Computed values

## gas-phase dissociative ionization e⁻ + HfCl3(NHMe) → HfCl2(NHMe) + Cl⁺ + 2 e⁻
r2SCAN-D4//ωB97X-D3(BJ) results
remark: not checked against measurements
thermochemical threshold energy at 0 K: 18.32 eV

## Si(110) surface with all other surface sites capped by H, reaction GeCl4(g) → GeCl3* + Cl* (dissociative adsorption) at two top atoms that surface each other across a trough (bare Si and bare Si), 1.25 nm² surface cell
r2SCAN+rVV10 results
Ge-Si distance at the transition state (a bond that the reaction forms): 4.09 Å
Cl-Si distance at the transition state (a bond that the reaction forms): 2.73 Å
Ge-Cl distance at the transition state (a bond that the reaction breaks): 2.24 Å
lower bound on the transition state's imaginary frequency: 80 cm-1

## pentatungsten trisilicide (I4/mcm, #140)
LAK results
remark: not checked against measurements
product ρλ of resistivity and mean free path (constant mean free path, along a): 15.1 ×10⁻¹⁶ Ω m²
product ρλ of resistivity and mean free path (constant mean free path, along c): 17.5 ×10⁻¹⁶ Ω m²
product ρλ of resistivity and mean free path (constant mean free path, averaged over directions): 15.8 ×10⁻¹⁶ Ω m²

## TiO2 glass, one Ar atom, closest guest–host pair Ar···O at 2.49 Å, in one cell's bottleneck centred 1.37 Å from the nearest atom of the glass without the guest
transition-state theory on r2SCAN+rVV10 results
remark: not checked against measurements; a learned potential made the glass; bonds of the glass change; what the saddle joins is unconfirmed; the barrier is only a lower bound for its path; a lower path may be missing; the top is approximate, as no saddle converged; uncertain by an order of magnitude or more; a real film may be far more permeable
log10 of the permeability in mol/(m s Pa) (that cell's, dilute gas, 25 °C): -82.2
log10 of the permeability in mol/(m s Pa) (that cell's, dilute gas, 200 °C): -57.0
log10 of the permeability in mol/(m s Pa) (that cell's, dilute gas, 400 °C): -44.3

## near-interfacial V_O in an amorphous Al2O3/SiO2 bilayer, both layers amorphous, 0.6 Å into the amorphous Al2O3 from interface 1, total charge +2, reaction: H in the O vacancy + H on a nearby anion → the vacancy + H2
HISS + transition-state theory with a kT/h prefactor results
remark: one path at one site in one model; the H2 is bound to the site; not checked against measurements
log10 of the zero-point-corrected forward rate per second (at 125 °C): -0.8
log10 of the zero-point-corrected forward rate per second (at 400 °C): 5.0
log10 of the zero-point-corrected reverse rate per second (at 125 °C): 10.5
log10 of the zero-point-corrected reverse rate per second (at 400 °C): 11.7

## amorphous InGaZnO4 (cooled at 3 K/ps), O atom (bonded to 1 In, 1 Ga and 1 Zn; to 1 Ga and 3 Zn without the defect; 1.67 Å from the defect) at interstitial H (charge -1; as a hydroxyl; nearest metals Ga at 2.4 Å, Zn at 2.5 Å, Ga at 2.5 Å, Zn at 2.7 Å and Zn at 2.8 Å)
LAK on r2SCAN geometries results
remark: such values missed their lab check; a learned potential made the glass; it may ionize in a larger cell; metals trap two of the electrons, and in HSE06 such forms are almost never as stable as charge +1; includes a lasting rearrangement of the glass
quadrupole coupling C_Q of ¹⁷O: 3.54 MHz

## aqueous-phase redox equilibrium [Fe(C3H2O4)(H2O)4]⁺ + e⁻ ⇌ [Fe(C3H2O4)(H2O)4]⁰, ligand, in any protonation state: malonate
ωB97M-V/SMD//B3LYP-D4 with 12 explicit outer waters results
remark: the method's mean absolute error on like measurements is 0.19 V
standard reduction potential vs SHE: 0.60 V

## electron-impact ion-pair formation from gas-phase GeH(OH)3 yielding GeH(OH)2⁺ and OH⁻
ωB97M-V//ωB97X-D3(BJ) results
remark: not checked against measurements
thermochemical threshold energy at 0 K: 10.20 eV

## wurtzite GaN with Zn on 8.33% of the cation sites and O on 8.33% of the anion sites, stress-free, one quasi-random Ga44Zn4N44O4 cell
r2SCAN+rVV10 results
mean Bader charge of Ga: 1.68 e
mean Bader charge of Zn: 1.15 e
mean Bader charge of N: -1.66 e
mean Bader charge of O: -1.34 e

## MeCpH adsorbed on Al/Sc-terminated Al3Sc(111), MeCpH: 1-methylcyclopentadiene
rev-vdW-DF2 results
remark: this method missed its lab check on binding energies
harmonic free energy of adsorption at 10 Pa (200 °C): 0.11 eV
harmonic free energy of adsorption at 10 Pa (300 °C): 0.39 eV
harmonic free energy of adsorption at 10 Pa (400 °C): 0.67 eV

## amorphous mixed oxide of indium, gallium and zinc in the atomic proportions 4:1:1, O atom (neighbours Ga at 1.86 Å (which has 4 O), Ga at 1.90 Å (4 O), In at 2.19 Å (5 O); 2.61 Å from the defect) at interstitial H (charge -1; as H on metal; nearest metals Zn at 1.7 Å, Ga at 1.7 Å, Zn at 2.3 Å, Zn at 2.7 Å and Ga at 3.1 Å)
LAK on r2SCAN geometries results
remark: such values missed their lab check; a learned potential made the glass; usually not the lowest form at this charge
quadrupole coupling C_Q of ¹⁷O: 5.47 MHz
field-gradient asymmetry η: 0.17

## native oxide of Co metal (wurtzite CoO(0001) model, 5.7 bridging OH groups per nm²), reaction [C6H6N]* + HfCl4 → Cl* + [C6H6N]HfCl3* at a full inhibitor layer of aniline (bound by aniline + OH* → C6H6N* + H2O; 3.6 per nm²), less one molecule per cell,, lateral cell area 1.40 nm², under 10 Pa of gas
transition-state theory on r2SCAN+rVV10 results
remark: not checked against measurements; no saddle was found; the product can fall back, so it assumes a further step that takes 1 s; the products lie above the transition state; with estimated vibrations
log10 of the net rate per site in s⁻¹, ignoring competing reactions (150 °C): -6.6
log10 of the net rate per site in s⁻¹, ignoring competing reactions (250 °C): -5.1
log10 of the net rate per site in s⁻¹, ignoring competing reactions (350 °C): -4.1

## surface-bound TiF on silicon-terminated C54-TiSi2(111)
RPBE//rev-vdW-DF2 results
remark: the same calculation in rev-vdW-DF2 missed its lab check
formation energy (against Ti(s), HF(g) and H2(g)): -2.27 eV

## Si4O5N2 on Si(001), Si dangling bond (backed by three Si, a centre of the Pb family) near the interface, 0.9 Å into the Si from interface 1, total charge -1, reaction: Si-H + H in a bond of the channel → bare Si + H2
HISS results
remark: one path at one site in one model; the bonds that change differ from those named; the same calculation in HSE06 missed its lab check
energy of the initial state relative to the neutral dangling bond alone, H2 in the gas and an electron at the conduction edge of Si: 0.13 eV
energy of the transition state relative to the neutral dangling bond alone, H2 in the gas and an electron at the conduction edge of Si: 0.98 eV
energy of the final state relative to the neutral dangling bond alone, H2 in the gas and an electron at the conduction edge of Si: 0.62 eV

## HfO2(-111) (monoclinic, hydroxylated, 2.3 terminal OH nm⁻² + 2.3 bridging OH nm⁻²), C atom (bonded to H, 2 C and Zr; one of 5 alike) of intact adsorbed ZrCp(NMe2)3, 0.76 nm⁻² coverage
r2SCAN+rVV10 results
bond length C-H: 1.08 Å
shortest bond length C-C: 1.41 Å
longest bond length C-C: 1.42 Å
bond length C-Zr: 2.56 Å
height above the adsorbate-free surface's top heavy atom: 3.9 Å

## a-In-Zn-O (cation ratio In:Zn = 1:2), Zn atom (neighbours O at 2.04, 2.07, 2.23, 2.29 and 2.39 Å; H at 1.71 Å; nearest metal Zn at 2.74 Å; 1.71 Å from the defect) at an O vacancy holding two H (charge 0; as two H on metals; the missing O was bonded to 2 In and 2 Zn; nearest metals Zn at 1.9 Å, In at 2.1 Å, In at 2.2 Å, Zn at 3.0 Å and Zn at 3.3 Å)
LAK on r2SCAN geometries results
remark: such values missed their lab check; a learned potential made the glass
quadrupole coupling C_Q of ⁶⁷Zn: -16.7 MHz
field-gradient asymmetry η: 0.81

## PtAl (P2_13, #198), suspended 0.8 nm diameter [110]-oriented nanowire, 24 atoms/cell, cell formula Al12Pt12
PBEsol on rescaled r2SCAN geometries results
remark: this method missed its lab check on elements' work functions
work function: 4.72 eV

## 4H-silicon carbide (P6_3mc, #186), Au(i), spin-polarized, total moment 1 μB at charge state 0 and 0 μB at charge state -1, not the lowest-energy structure but a metastable one at charge state 0
HSE06 results
remark: one charge is never the lowest (negative U); such barriers missed their lab check, and real ones can be far lower
classical capture barrier from the configuration-coordinate curves (electron capture at charge 0): 0.23 eV
Marcus capture barrier (electron capture at charge 0): 0.16 eV
Marcus capture barrier (hole capture at charge -1): 1.66 eV

## gaseous Ag(PF3), name: (trifluorophosphine)silver
r2SCAN-D4//ωB97X-D3(BJ) results
remark: not checked against measurements
vertical ionization energy: 7.22 eV
adiabatic ionization energy: 6.61 eV
vertical electron affinity: 1.22 eV
adiabatic electron affinity: 1.53 eV
anion vertical detachment energy: 1.67 eV

## a shorted capacitor of wurtzite Al0.67Sc0.33N (0001) between Pt(111) electrodes, 8 cation planes thick, ordered alloy with zigzag chains of the rarer cation, fcc Pt strained to fit the film, abrupt single-domain model, with Al in place of all the outermost cations at its top interface, at the top electrode
TASK on r2SCAN+rVV10 geometries results
remark: the same calculation in r2SCAN+rVV10 missed its lab check; includes any change in the interface's bonding
change in the electron barrier on polarization switching (pointing away from the electrode minus toward it): 0.06 eV

## Y-doped InGaZnO4 (R3m, 25% of In sites substituted, 3.1×10²¹ cm⁻³), layered Ga/Zn ordering, periodically repeated neutral impurities, r2SCAN lattice of the pure host crystal, spin-orbit coupling not included
r2SCAN results
remark: the same calculation in HSE06 missed its lab check
calculated change in the band gap on doping (between the host-like band edges): 0.319 eV

## ferroelectric Pca2_1 ZrO2(001) film sandwiched between Ag(111) electrodes under short-circuit conditions, 8 cation layers thick, fcc Ag strained to match the film, abrupt interfaces, single domain, polarization referenced to cubic fluorite
RPBE on r2SCAN+rVV10 geometries results
remark: the same calculation in HSE06 missed its lab check; the electrode is strained by up to 5.3%
electron barrier (interface that the polarization points away from): 1.82 eV
electron barrier (interface that the polarization points toward): 1.68 eV
hole barrier (interface that the polarization points away from): 2.19 eV
hole barrier (interface that the polarization points toward): 2.33 eV

## the reaction cyclo[C(C(CH2)(CH3))CHCHC(CH3)CHCH]* → cyclo[C(C(CH)(CH3))CHCHC(CH3)CHCH]* + H* on Ru(0001)
rev-vdW-DF2 results
C-H distance in the transition state (breaking bond): 1.61 Å
magnitude of the transition state's imaginary frequency (rigid slab): 868 cm-1
net Bader charge on the adsorbate in the transition state: -0.70 e
zero-point correction to the forward barrier: -0.14 eV

## the reaction 4 MoOCl3(g) → Mo(s) + 3 MoCl4(g) + 2 O2(g)
rev-vdW-DF2 results
remark: this method missed its lab check, putting depositions too far uphill
electronic reaction energy: 9.99 eV
reaction free energy with each gas at 1 bar (200 °C): 9.68 eV
reaction free energy with each gas at 1 bar (300 °C): 9.62 eV
reaction free energy with each gas at 1 bar (400 °C): 9.57 eV